- LaSnAlTiO₆ [#216]: SCAN (remark: doubtful) hole mass (harmonic mean over directions) 0.861 m_e
- CdZnTe₂ [#8], biaxial ε_∥ = -3%, (001) plane: r2SCAN meta-GGA hole mass (harmonic mean over directions) 0.279 m_e, mean in-plane stress, positive in tension -2.140 GPa
- Ge₂CO₂ [#119]: PBE+D3(BJ) (remark: doubtful) hole mass (harmonic mean over directions) 0.644 m_e
- Sc₂YAlO₆ [#187]: DFT (PBEsol) (remark: doubtful) hole mass (harmonic mean over directions) 2.627 m_e
- WMoSe₂Te₂ [#44], under uniaxial strain of +3% in the [001] direction, other dimensions fixed: PBE+D3(BJ) hole mass (harmonic mean over directions) 1.136 m_e, energy relative to the unstrained cell 8.963 meV/atom, uniaxial stress, positive in tension 4.301 GPa
- Tl₃GeF₇ [#127], biaxial ε_∥ = +0.8%, (001) plane: r2SCAN meta-GGA hole mass (harmonic mean over directions) 1.194 m_e, energy relative to the unstrained cell 0.041 meV/atom, mean in-plane stress, positive in tension 0.369 GPa
- MgZnW₂O₈ [#3], biaxial ε_∥ = +1%, (001) plane: DFT (PBEsol) (remark: doubtful) hole mass (harmonic mean over directions) 2.304 m_e
- InSc₂N₃ [#36], in the unit cell of InGa₂N₃: DFT (PBEsol) (remark: doubtful) hole mass (harmonic mean over directions) 3.485 m_e
- Y₃GeN₃O₂ [#42], biaxial ε_∥ = -0.75%, (001) plane: r2SCAN meta-GGA hole mass (harmonic mean over directions) 0.960 m_e, energy relative to the unstrained cell 1.676 meV/atom, mean in-plane stress, positive in tension -2.587 GPa
- SnSi₇C₈ [#156]: GFN1-xTB (tight binding) hole mass (harmonic mean over directions) 1.240 m_e, shear modulus (Hill average) 125.9 GPa, Young's modulus (Hill average) 312.6 GPa, elastic constant C11 397.0 GPa, elastic constant C12 126.9 GPa
- Cu3Sc2AlO6 [C2/m]: DFT-LDA (remark: doubtful) hole mass (harmonic mean over directions) 3.106 m_e
- Y₃Si₆N₁₁ [#100], biaxial ε_∥ = -1.5%, (001) plane: DFT (PBEsol) hole mass (harmonic mean over directions) 1.444 m_e, energy relative to the unstrained cell 6.416 meV/atom, mean in-plane stress, positive in tension -5.680 GPa
- Mg₂IBr₃, 2D sheet: GLLB-SC hole mass (harmonic mean over directions) 0.566 m_e
- Sc5InN6 [P2/m]: WC hole mass (harmonic mean over directions) 0.418 m_e
- Ga₂Al₂PAs₃ [#8], under uniaxial strain of -2% in the [100] direction: r2SCAN meta-GGA hole mass (harmonic mean over directions) 0.234 m_e, energy relative to the unstrained cell 3.918 meV/atom, uniaxial stress, positive in tension -2.825 GPa
- La2YLuO6 [P3m1], +0.5% uniaxial strain along [11-20]: DFT (PBE) (remark: doubtful) hole mass (harmonic mean over directions) 3.711 m_e